Simulation summary

| Formula | System | Method | Remark | Bonded Cl–Si distance [angstrom] | Δz above the uppermost heavy atom of the adsorbate-free surface [angstrom] |
|---|---|---|---|---|---|
| (2×1)-reconstructed Ge(100) surface with one Ge–OH and one Ge–H per dimer, all Ge–OH on the same side of the row | Cl atom (in Cl2HSi; bonded to Si; one of 2 alike) of reacted SiH2Cl2 (split into Cl2H2OSi (with OH from the slab, with no bond to the surface) and H (on Ge)), adsorbed at an areal density of 0.78/nm² | r²SCAN+rVV10 | other products may be lower | 2.05 | 2.1 |
| clean (10-10)-oriented AlN surface | Cl atom (in Cl2HSi; bonded to Si) of reacted SiHCl3 (split into Cl2HSi (on Al and N) and Cl (on Al)), adsorbed at an areal density of 1.08/nm² | r²SCAN+rVV10 | other products may be lower | 2.04 | 3.0 |